First-principles data

When intermetallic Fe7Ga3 (space group R-3m) (elements: metals) is calculated with r²SCAN, the lowest energy change on exchanging the positions of two dissimilar atoms is -0.39 eV.

We ran r²SCAN on intermetallic Fe7Ga (space group I4/mmm) and found that its lowest energy change on exchanging the positions of two dissimilar atoms is -0.12 eV.

When Cd4Se3Te (space group P-43m) is calculated with r2SCAN+rVV10, the lowest energy change on exchanging the positions of two dissimilar atoms is 4.45 eV.

We ran r²SCAN on the zirconium iridium silicide ZrIrSi (space group Pnma) and found that its lowest energy change on exchanging the positions of two dissimilar atoms is 2.56 eV.

When HfMnSi (space group Pnma) (elements: metals) is calculated with r²SCAN, the lowest energy change on exchanging the positions of two dissimilar atoms is 2.81 eV.

When the potassium aluminum telluride KAlTe2 (space group I4/mcm) is calculated with r²SCAN, the lowest energy change on exchanging the positions of two dissimilar atoms is 3.61 eV.

We ran r²SCAN on the yttrium cobalt germanide YCo2Ge2 (space group I4/mmm) and found that its lowest energy change on exchanging the positions of two dissimilar atoms is 2.41 eV.

When intermetallic MnCuAl2 (space group P4/mmm) is calculated with r²SCAN, the lowest energy change on exchanging the positions of two dissimilar atoms is 0.74 eV.

When intermetallic UCoGa5 (space group P4/mmm) is calculated with r²SCAN, the lowest energy change on exchanging the positions of two dissimilar atoms is 2.44 eV.

We ran r²SCAN on Co4GeMn4Si3 (space group Pm) and found that its lowest energy change on exchanging the positions of two dissimilar atoms is 0.00 eV.

When Hf2Pt3Zn (space group P4mm) is calculated with r²SCAN, the lowest energy change on exchanging the positions of two dissimilar atoms is -0.48 eV.

When intermetallic Fe7Al (space group I4/mmm) is calculated with r²SCAN, the lowest energy change on exchanging the positions of two dissimilar atoms is -0.10 eV.

We ran r²SCAN on MnFeAl2 (space group Pmmm) and found that its lowest energy change on exchanging the positions of two dissimilar atoms is 0.41 eV.

We ran r²SCAN on the lanthanum rhodium silicide La2Rh3Si5 (space group Ibam) and found that its lowest energy change on exchanging the positions of two dissimilar atoms is 0.90 eV.

When intermetallic CaCdBi2 (space group I4/mmm) is calculated with r²SCAN (remark: another defect is cheaper), the lowest energy change on exchanging the positions of two dissimilar atoms is 1.34 eV.

We ran r2SCAN+rVV10 on Ba2GeSe4 (space group Ama2) and found that its lowest energy change on exchanging the positions of two dissimilar atoms is 2.91 eV.

When intermetallic SrCu6Ga6 (space group Immm) is calculated with r²SCAN, the lowest energy change on exchanging the positions of two dissimilar atoms is 0.24 eV.

We ran r2SCAN+rVV10 on the gallium aluminum telluride GaAl2Te3 (space group C2/m) and found that its lowest energy change on exchanging the positions of two dissimilar atoms is 0.01 eV.

When MnRh (space group Pm-3m) is calculated with r²SCAN, the lowest energy change on exchanging the positions of two dissimilar atoms is 1.78 eV.

We ran PBEsol on intermetallic Co5Al6 (space group Immm) (elements: metals) and found that its lowest energy change on exchanging the positions of two dissimilar atoms is 2.63 eV.

When Rh2Sn (space group Pnma) is calculated with r²SCAN, the lowest energy change on exchanging the positions of two dissimilar atoms is 2.13 eV.

When the copper beryllium gallium sulfide CuBe2GaS4 (space group I-42m) is calculated with r²SCAN, the lowest energy change on exchanging the positions of two dissimilar atoms is 0.23 eV.

We ran r²SCAN on the copper mercury indium sulfide Cu2HgIn2S5 (space group C222_1) (elements: metals) and found that its lowest energy change on exchanging the positions of two dissimilar atoms is 0.21 eV.

When Si2Te (space group Cmcm) is calculated with r2SCAN+rVV10, the lowest energy change on exchanging the positions of two dissimilar atoms is 2.62 eV.